## YSc2AuC [P4/mmm]
r2SCAN results
V_zz(C): 0.83 ×10²¹ V/m²
EFG asymmetry parameter η at the C site: 0.00

## Ra2YO3Cl [P4/nmm]
r2SCAN results
V_zz(Y): 11.6 ×10²¹ V/m²
EFG asymmetry parameter η at the Y site: 0.00
V_zz(Cl): 1.16 ×10²¹ V/m²
EFG asymmetry parameter η at the Cl site: 0.00
magnitude of C_Q(Cl): 2.29 MHz
highest zero-field quadrupole resonance frequency of the Cl nuclei: 1.14 MHz

## FeGeMn2N [P4/mmm]
r2SCAN results
V_zz(Ge): 4.10 ×10²¹ V/m²
EFG asymmetry parameter η at the Ge site: 0.43
magnitude of C_Q(Ge): 19.4 MHz
highest zero-field quadrupole resonance frequency of the Ge nuclei: 3.19 MHz
V_zz(N): -0.57 ×10²¹ V/m²
EFG asymmetry parameter η at the N site: 0.52

## ScSe5Y4 [I4/m]
r2SCAN results
V_zz(Y): 0.77 ×10²¹ V/m²
EFG asymmetry parameter η at the Y site: 0.39
V_zz(Sc): 1.07 ×10²¹ V/m²
EFG asymmetry parameter η at the Sc site: 0.00
magnitude of C_Q(Sc): 5.70 MHz
highest zero-field quadrupole resonance frequency of the Sc nuclei: 1.22 MHz

## Ba2IrPd3Sn4 [P-4m2]
r2SCAN results
V_zz(Ba): -1.06 ×10²¹ V/m²
EFG asymmetry parameter η at the Ba site: 0.76
magnitude of C_Q(Ba): 6.06 MHz
highest zero-field quadrupole resonance frequency of the Ba nuclei: 3.31 MHz

## Ce3Cs3MnS8 [R-3m]
r2SCAN+rVV10 results
V_zz(Cs): -15.2 ×10²¹ V/m²
EFG asymmetry parameter η at the Cs site: 0.48
magnitude of C_Q(Cs): 1.26 MHz
highest zero-field quadrupole resonance frequency of the Cs nuclei: 0.263 MHz
V_zz(Mn): 1.35 ×10²¹ V/m²
EFG asymmetry parameter η at the Mn site: 0.00

## RbAcTiSe4 [P21/m]
r2SCAN+rVV10 results
V_zz(Rb): 1.42 ×10²¹ V/m²
EFG asymmetry parameter η at the Rb site: 0.07
magnitude of C_Q(Rb): 4.58 MHz
highest zero-field quadrupole resonance frequency of the Rb nuclei: 2.29 MHz
V_zz(Ac): 17.4 ×10²¹ V/m²
EFG asymmetry parameter η at the Ac site: 0.61

## GeSi3 [P-4m2]
r2SCAN results
V_zz(Ge): -0.026 ×10²¹ V/m²
EFG asymmetry parameter η at the Ge site: 0.00
magnitude of C_Q(Ge): 0.123 MHz
highest zero-field quadrupole resonance frequency of the Ge nuclei: 0.020 MHz

## CaCu5In7 [Imm2]
r2SCAN results
V_zz(Ca): 0.33 ×10²¹ V/m²
EFG asymmetry parameter η at the Ca site: 0.59
magnitude of C_Q(Ca): 0.328 MHz
highest zero-field quadrupole resonance frequency of the Ca nuclei: 0.068 MHz

## Ca2GeNi4Si [P-3m1]
r2SCAN results
V_zz(Ca): -3.77 ×10²¹ V/m²
EFG asymmetry parameter η at the Ca site: 0.00
magnitude of C_Q(Ca): 3.72 MHz
highest zero-field quadrupole resonance frequency of the Ca nuclei: 0.796 MHz
V_zz(Ge): 14.6 ×10²¹ V/m²
EFG asymmetry parameter η at the Ge site: 0.00

## Pd2PtSn8 [P-1]
r2SCAN results
V_zz(Pd): -3.00 ×10²¹ V/m²
EFG asymmetry parameter η at the Pd site: 0.90
magnitude of C_Q(Pd): 48.0 MHz
highest zero-field quadrupole resonance frequency of the Pd nuclei: 12.9 MHz

## CrCl3·6H2O [R-3c]
r2SCAN+U+rVV10 results
V_zz(Cr): -0.64 ×10²¹ V/m²
EFG asymmetry parameter η at the Cr site: 0.00
magnitude of C_Q(Cr): 2.32 MHz
highest zero-field quadrupole resonance frequency of the Cr nuclei: 1.16 MHz
V_zz(O): -14.6 ×10²¹ V/m²
EFG asymmetry parameter η at the O site: 0.47

## As2Na3SbSr3 [P-62m]
r2SCAN+rVV10 results
V_zz(As): -0.182 ×10²¹ V/m²
EFG asymmetry parameter η at the As site: 0.00
magnitude of C_Q(As): 1.37 MHz
highest zero-field quadrupole resonance frequency of the As nuclei: 0.686 MHz

## AsBa3Bi2Na3 [P-62m]
r2SCAN+rVV10 results
V_zz(Na): -0.38 ×10²¹ V/m²
EFG asymmetry parameter η at the Na site: 0.79
magnitude of C_Q(Na): 0.952 MHz
highest zero-field quadrupole resonance frequency of the Na nuclei: 0.524 MHz
V_zz(Ba): 6.86 ×10²¹ V/m²
EFG asymmetry parameter η at the Ba site: 0.12

## Pd2RbSe3 [R-3m]
r2SCAN+rVV10 results
V_zz(Rb): -3.06 ×10²¹ V/m²
EFG asymmetry parameter η at the Rb site: 0.00
magnitude of C_Q(Rb): 9.88 MHz
highest zero-field quadrupole resonance frequency of the Rb nuclei: 4.94 MHz
V_zz(Se): -7.65 ×10²¹ V/m²
EFG asymmetry parameter η at the Se site: 0.68

## MoPd2Rh [R3m]
r2SCAN results
V_zz(Mo): -0.82 ×10²¹ V/m²
EFG asymmetry parameter η at the Mo site: 0.00
magnitude of C_Q(Mo): 0.435 MHz
highest zero-field quadrupole resonance frequency of the Mo nuclei: 0.131 MHz
V_zz(Rh): 2.04 ×10²¹ V/m²
EFG asymmetry parameter η at the Rh site: 0.00

## BaFrSb [Pnma]
r2SCAN+rVV10 results
V_zz(Sb): 3.27 ×10²¹ V/m²
EFG asymmetry parameter η at the Sb site: 0.16
magnitude of C_Q(Sb): 43.0 MHz
highest zero-field quadrupole resonance frequency of the Sb nuclei: 12.8 MHz

## ScZrTi2Bi2 [I4mm]
r2SCAN results
V_zz(Sc): -2.64 ×10²¹ V/m²
EFG asymmetry parameter η at the Sc site: 0.08
magnitude of C_Q(Sc): 14.0 MHz
highest zero-field quadrupole resonance frequency of the Sc nuclei: 3.01 MHz
V_zz(Zr): -7.07 ×10²¹ V/m²
EFG asymmetry parameter η at the Zr site: 0.06

## Cs3GaSe3 [C2/m]
r2SCAN+rVV10 results
V_zz(Ga): 5.40 ×10²¹ V/m²
EFG asymmetry parameter η at the Ga site: 0.58
magnitude of C_Q(Ga): 22.3 MHz
highest zero-field quadrupole resonance frequency of the Ga nuclei: 11.8 MHz

## InNi2Tb2 [P4/mbm]
r2SCAN results
V_zz(Ni): 6.54 ×10²¹ V/m²
EFG asymmetry parameter η at the Ni site: 0.10
magnitude of C_Q(Ni): 25.6 MHz
highest zero-field quadrupole resonance frequency of the Ni nuclei: 12.8 MHz
V_zz(In): 8.73 ×10²¹ V/m²
EFG asymmetry parameter η at the In site: 0.00

## Sr2TaMoO6 [Fm-3m]
r2SCAN+U results
V_zz(Sr): -0.017 ×10²¹ V/m²
EFG asymmetry parameter η at the Sr site: 0.00
magnitude of C_Q(Sr): 0.126 MHz
highest zero-field quadrupole resonance frequency of the Sr nuclei: 0.021 MHz
V_zz(Ta): -0.28 ×10²¹ V/m²
EFG asymmetry parameter η at the Ta site: 0.00

## CdLaSe3Tl [Cmcm]
r2SCAN+rVV10 results
V_zz(Cd): -7.53 ×10²¹ V/m²
EFG asymmetry parameter η at the Cd site: 0.04

## AsPt8Y2 [Amm2]
r2SCAN results
V_zz(Y): -5.44 ×10²¹ V/m²
EFG asymmetry parameter η at the Y site: 0.36
V_zz(As): 8.85 ×10²¹ V/m²
EFG asymmetry parameter η at the As site: 0.57
magnitude of C_Q(As): 66.5 MHz
highest zero-field quadrupole resonance frequency of the As nuclei: 35.0 MHz

## NaNbCl6 (sodium hexachloroniobate) [P2_1/c]
r2SCAN+rVV10 results
V_zz(Na): 0.45 ×10²¹ V/m²
EFG asymmetry parameter η at the Na site: 0.75
magnitude of C_Q(Na): 1.13 MHz
highest zero-field quadrupole resonance frequency of the Na nuclei: 0.618 MHz
V_zz(Nb): 1.33 ×10²¹ V/m²
EFG asymmetry parameter η at the Nb site: 0.28

## AgF4Sc [Cmmm]
r2SCAN results
V_zz(Ag): -4.46 ×10²¹ V/m²
EFG asymmetry parameter η at the Ag site: 0.80
V_zz(Sc): 5.58 ×10²¹ V/m²
EFG asymmetry parameter η at the Sc site: 0.92
magnitude of C_Q(Sc): 29.7 MHz
highest zero-field quadrupole resonance frequency of the Sc nuclei: 5.79 MHz

## Co3Pt3Zr2 [Pmmm]
r2SCAN results
V_zz(Zr): 1.58 ×10²¹ V/m²
EFG asymmetry parameter η at the Zr site: 0.97
magnitude of C_Q(Zr): 6.72 MHz
highest zero-field quadrupole resonance frequency of the Zr nuclei: 1.79 MHz

## AgAlInSe4 [I-4]
r2SCAN+rVV10 results
V_zz(Al): 0.67 ×10²¹ V/m²
EFG asymmetry parameter η at the Al site: 0.00
magnitude of C_Q(Al): 2.38 MHz
highest zero-field quadrupole resonance frequency of the Al nuclei: 0.713 MHz
V_zz(Se): 11.3 ×10²¹ V/m²
EFG asymmetry parameter η at the Se site: 0.73

## NiSe2Zr6 [P-62m]
r2SCAN results
V_zz(Ni): 2.32 ×10²¹ V/m²
EFG asymmetry parameter η at the Ni site: 0.00
magnitude of C_Q(Ni): 9.09 MHz
highest zero-field quadrupole resonance frequency of the Ni nuclei: 4.54 MHz
V_zz(Se): -4.31 ×10²¹ V/m²
EFG asymmetry parameter η at the Se site: 0.00

## CsKPtSe2 [Imm2]
r2SCAN+rVV10 results
V_zz(Cs): 7.99 ×10²¹ V/m²
EFG asymmetry parameter η at the Cs site: 0.51
magnitude of C_Q(Cs): 0.663 MHz
highest zero-field quadrupole resonance frequency of the Cs nuclei: 0.138 MHz
V_zz(K): -1.44 ×10²¹ V/m²
EFG asymmetry parameter η at the K site: 0.88

## Ni2ZnP [Pnma]
r2SCAN results
V_zz(Ni): -2.14 ×10²¹ V/m²
EFG asymmetry parameter η at the Ni site: 0.57
magnitude of C_Q(Ni): 8.37 MHz
highest zero-field quadrupole resonance frequency of the Ni nuclei: 4.40 MHz
V_zz(Zn): 3.10 ×10²¹ V/m²
EFG asymmetry parameter η at the Zn site: 0.07

## Zr5In [P-62m]
r2SCAN results
V_zz(In): -0.38 ×10²¹ V/m²
EFG asymmetry parameter η at the In site: 0.00
magnitude of C_Q(In): 7.10 MHz
highest zero-field quadrupole resonance frequency of the In nuclei: 1.18 MHz

## Ac2HfN6P2 [R-3m]
r2SCAN results
V_zz(Ac): 33.8 ×10²¹ V/m²
EFG asymmetry parameter η at the Ac site: 0.00
V_zz(Hf): 0.80 ×10²¹ V/m²
EFG asymmetry parameter η at the Hf site: 0.00
magnitude of C_Q(Hf): 65.1 MHz
highest zero-field quadrupole resonance frequency of the Hf nuclei: 14.0 MHz